With DFT (r2SCAN), we obtain for CrPt2 [#139] a density of 16.83 g/cm³, an energy above competing phases of -31 meV/atom, a cohesive energy of 5.36 eV/atom and a states at Fermi level of 0.56 per eV per atom.